DFT results

HSE06@PBE gives ordered RbMg₀.₅Zn₀.₅F₃ in #123 a theoretical smallest direct gap of 8.206 eV.

DFT-PBE predicts that CaZnSSe in #156 has an energy of formation of -1.3 eV per atom.

DFT-r2SCAN predicts that K₂PbCuCl₆ in #225 (on the lattice of K2PbCuBr6) has a mean distance to the nearest neighbour of 2.850 Å and a mean distance from the Cl site to its 2 nearest neighbours of 2.728 Å.

PET-MAD-S 1.6 (machine-learned potential) predicts that NbWTi2O8 in Imm2 (+1% uniaxial strain along [010]) has an energy relative to the unstrained cell of 1.447 meV/atom and a uniaxial stress, positive in tension of 4.076 GPa.

DFT-PBE gives Na5CoSO2 in P4/mmm (-1% biaxial strain in the (001) plane) (remark: without LO-TO splitting) a top optical phonon of 726 cm⁻¹.

PET-OMat-S (machine-learned potential) gives MnFeAl₂ in #123 a bulk modulus of 141 GPa.

DFT-r2SCAN gives TaPV2O10 in Pm a theoretical smallest direct gap of 1.549 eV.

SevenNet-l3i5 (machine-learned potential) predicts that TlO4Cl in F-43m (+0.75% biaxial strain in the (110) plane) has an energy relative to the unstrained cell of 0.134 meV/atom and a mean in-plane stress, positive in tension of 0.143 GPa.

PET-OMat-S (machine-learned potential) gives Sc₂In₃BN₆ in #8 an energy of formation of -0.4 eV per atom.

DFT-PBEsol gives ordered In₀.₄Ga₀.₄Al₀.₂N in #44 (-1% biaxial strain in the (001) plane) a longest distance from Al to its first shell of neighbours of 1.910 Å and a strain normal to the (001) plane of 1.155 %.

DFT-PBEsol gives Fe₅Co₄Pd in #123 (+1% biaxial strain in the (001) plane, other dimensions held) a density of states within about 0.2 eV of the Fermi level of 0.762 states/eV per atom, a spin polarisation near the Fermi level of -64.24 %, a largest spin moment on one atom of 2.871 μB and a mean in-plane stress, positive in tension of 4.365 GPa.

DFT-PBE predicts that Nb₂V₂CN₃ in #8 (-1% uniaxial strain along [001]) has a volume of 10 Å³ per atom.

PBE0 gives LaScB₂O₆ in #148 (+1.5% uniaxial strain along [11-20], other dimensions held) a theoretical band gap of 7.4 eV.

SevenNet-l3i5 (machine-learned potential) gives SrPbTi2O6 in I-42m a volume of 12 Å³ per atom.

PBE+U gives Li2Mn3O6 in P-1 a net moment of 0.0 μB per atom.

DFT-PBEsol predicts that LiCu₂P₂ in #139 (-1.2% uniaxial strain along [001]) has a density of states within about 0.2 eV of the Fermi level of 0.200 states/eV per atom.

GLLB-SC predicts that ordered ZnS₀.₅Se₀.₅ in #31 (+0.8% biaxial strain in the (010) plane) has a theoretical band gap of 2.7 eV.

MS2 gives BaPbSn2O6 in P4/mmm (remark: doubtful) a hole mass (harmonic mean over directions) of 1.446 m_e.

r2SCAN+rVV10 gives LaSH in P4/nmm a hole mass (harmonic mean over directions) of 0.504 m_e, a shear modulus (Hill average) of 44.32 GPa, a Young's modulus (Hill average) of 113.2 GPa, an elastic constant C11 of 158.8 GPa and an elastic constant C12 of 68.05 GPa.

GFN1-xTB (tight binding) predicts that Ti3SiO8 in C2/m (+0.8% biaxial strain in the (001) plane) has a hole mass (harmonic mean over directions) of 0.979 m_e, an energy relative to the unstrained cell of 1.201 meV/atom and a mean in-plane stress, positive in tension of 2.693 GPa.

DFT-PBE predicts that Cs₂LiCoF₆ in #166 has a largest spin moment on one atom of 3.093 μB.

DFT-PBEsol predicts that MgW in #65 (+1.5% biaxial strain in the (001) plane, other dimensions held) has a density of states within about 0.2 eV of the Fermi level of 0.555 states/eV per atom, a mean Fermi velocity of 4.910 10⁵ m/s, an energy relative to the unstrained cell of 9.348 meV/atom and a mean in-plane stress, positive in tension of 6.038 GPa.

r2SCAN+rVV10 predicts that ScGaMgO₄ in #160 (+4.5% biaxial strain in the (10-10) plane) has a mean electron mass of 0.40 electron masses.

AM05 gives yttrium tantalate in #115 a mean electronic relative permittivity of 5.908, a long-wavelength refractive index (mean over directions) of 2.431 and a birefringence (extraordinary less ordinary index) of -0.264.

DFT (LDA) predicts that TaW₃S₈ in #25 (remark: doubtful: it includes the strain energy of another functional's geometry) has an energy of formation of -1.1 eV per atom.

DFT (LDA) predicts that Si5C in I-4m2 (-1% uniaxial strain along [001]) has a density of states within about 0.2 eV of the Fermi level of 0.051 states/eV per atom.

DFT-r2SCAN gives CrTiHfN₃ in #107 a density of states within about 0.2 eV of the Fermi level of 0.358 states/eV per atom, a spin polarisation near the Fermi level of 2.19 % and a largest spin moment on one atom of 2.764 μB.

DFT-PBE predicts that W₃Fe₂C in #213 has an energy of formation of 0.0 eV per atom.

GFN1-xTB (tight binding) gives hexagonal close-packed palladium (remark: without LO-TO splitting) a top optical phonon of 182 cm⁻¹.

HSE03 predicts that tetragonal PbTiO3 in P4mm (+1.6% biaxial strain in the (001) plane, other dimensions held) has a theoretical smallest direct gap of 3.261 eV.

DFT-PBE gives RuFe in #221 an elastic constant C12 of 185.7 GPa, an elastic constant C44 of 151.9 GPa, a largest spin moment on one atom of 2.483 μB, a Poisson's ratio (Hill average) of 0.310, a longitudinal speed of sound in a polycrystal of 5.815 km/s and a transverse speed of sound in a polycrystal of 3.051 km/s.

SevenNet-0 (machine-learned potential) gives HfWTi₂O₈ in #35 a lowest optical phonon at the zone centre (negative if imaginary) of -163.2 cm⁻¹.